Al substituting for Cd (next to 2 Se and 2 Te) in MgCd2SeTe2 (Imm2) (1 in 10) was studied in PET-OMat-S (machine-learned potential), where its substitution energy equals 0.27 eV.

Within vdW-DF-cx, barium incorporated on the lanthanum sublattice (Ba_{La}) (8-fold site) in IrLa4O7 (C2/m, monoclinic) (1 in 12) (remark: doubtful: it includes the strain energy of another functional's geometry) is found to have a substitution energy of 2.73 eV.

Within r²SCAN, palladium incorporated on the cobalt sublattice (Pd_{Co}) (site 1 of 2) in B8Co3Fe5 (Cm, monoclinic) (1 in 6) (remark: doubtful) is found to have a substitution energy of 1.07 eV.

Within r²SCAN, magnesium incorporated on the titanium sublattice (Mg_{Ti}) in CuMoTiZr (F-43m, cubic) (1 in 8) (remark: doubtful) is found to have a substitution energy of 0.98 eV.